Q: What does RPBE give for the MoSi2-type Ti2Zn (110) surface (6.4 Å thin film)?
A: The E_vac − EF is 3.3 eV.

Task: estimate the hybrid DFT (HSE06) result for antimony replacing titanium (Sb_Ti) in brookite titanium dioxide (1 in every 16 substituted) (remark: doubtful).
Answer: net magnetic moment of the simulation cell (spin only) 1 μ_B

Q: What does DFT-PBEsol give for Cd5S3SeTe (R3m)?
A: The lowest zone-centre optic mode frequency (negative when imaginary) is 21.56 cm⁻¹.

Task: estimate the DFT-PBE result for the neutral carbon vacancy (V_C) in rhombohedral HfTiC2 (hafnium titanium carbide) (R-3m, no. 166) (28-atom cell, chemical potentials of the pure elements).
Answer: E_form 0.9 eV

Q: What does MACE-MPA-0 (machine-learned potential) give for cubic La-Mn-Ga compound La2MnGa6 (Fm-3m, no. 225) (remark: without LO-TO splitting)?
A: The ω_max(Γ) is 196 cm⁻¹.

Task: estimate the PET-OMAD-S (machine-learned potential) result for rhombohedral In2Ga3PAs4 (R3m, no. 160).
Answer: cell volume per atom 24 Å³ per atom

Task: estimate the DFT-PBE result for a (110)-oriented film of Y-Cu compound YCu (around 7 angstroms thick, outermost yttrium swapped out for zinc).
Answer: N(E) within ~0.2 eV of EF 0.624 states/eV per atom

Q: What does WC give for BaSrNb2O6 (P4/mmm)?
A: The N(E) within ~0.4 eV of EF is 0.251 states/eV per atom.